sapphire (Al₂O₃), substitutional phosphorus impurity at the oxygen site, charge -1, no free-carrier scattering, averaged over directions
functional: HSE06 (partly with r2SCAN force constants) + T-matrix and Boltzmann transport
remark: the same calculation in r2SCAN missed its lab check on dopants that give free carriers; the defect's scattering is probably a little low
critical defect concentration for a 10% drop in κL at 300 K: 2.7e+19 per cm³
critical defect concentration for a 50% drop in κL at 300 K: 4.4e+20 per cm³

slab of AlN(0001) with NH₃ on one quarter of the topmost Al atoms and NH₂ on all the others, etch step *Al + *NH2 + HCl(g) → *Al-Cl + NH3(g) (HCl turning NH2 into NH3), 1.00 nm² cell
functional: RPBE//r2SCAN+rVV10
remark: not checked against measurements; the polar slab has an unscreened field
reaction energy from separated reactants to separated products at the most favorable site found: -1.01 eV
reaction energy before product desorption (relative to isolated reactants): -0.65 eV

one Li atom on a free-standing 1H-WS₂ monolayer with a top-bottom S vacancy pair at the closest possible separation
functional: RPBE on r2SCAN+rVV10 geometries
remark: the same calculation in r2SCAN+rVV10 missed its lab check; the path crosses beside the opening
penetration transition-state energy vs. free atom: 3.13 eV
energy difference between the penetration transition state and an adatom on the pristine sheet, positive if the transition state is higher: 4.08 eV

zinc-blende SiGe, substitutional phosphorus impurity at the germanium site neighboring a vacant silicon site, an ordered alloy, charge -2, spin 1/2, about Cs symmetry, nucleus: Si with 4 Ge at 2.40 to 2.44 Å, 4.44 Å from the atom with the most spin, mean of 2 alike
functional: PBEsol on HSE06 geometries
Voronoi spin population of the atom: 0.012 electrons